monoclinic Cu2HgGeSeS3 in #8, (010) surface plane; r2SCAN (remark: on (010), next to Hg and S); energy barrier for H2 dissociation from the molecularly adsorbed state (r²SCAN) 0.82 eV; r2SCAN H2(g) dissociative chemisorption barrier 0.764 eV; ETS for H2 dissociation in r2SCAN 0.76 eV
osbornite (titanium mononitride), (100) surface plane; r2SCAN (remark: on (100), next to N and Ti); energy barrier for H2 dissociation from the molecularly adsorbed state (r²SCAN) 0.90 eV; r2SCAN H2(g) dissociative chemisorption barrier 0.81 eV; r2SCAN final-state (FS) energy of H2 split into neighbouring adsorbates 0.74 eV; ETS for H2 dissociation in r2SCAN 0.81 eV
CsCl-type RhGa, (110) surface plane; r2SCAN (remark: on (110), next to Rh); energy barrier for H2 dissociation from the molecularly adsorbed state (r²SCAN) 0.07 eV; ETS for H2 dissociation in r2SCAN -0.39 eV; r2SCAN final-state (FS) energy of H2 split into neighbouring adsorbates -0.44 eV
rhombohedral BiSc3Te2 in #166, (01-12) surface plane; r2SCAN (remark: on (01−12), next to Sc); energy barrier for H2 dissociation from the molecularly adsorbed state (r²SCAN) 0.17 eV; ETS for H2 dissociation in r2SCAN -0.07 eV; r2SCAN final-state (FS) energy of H2 split into neighbouring adsorbates -0.41 eV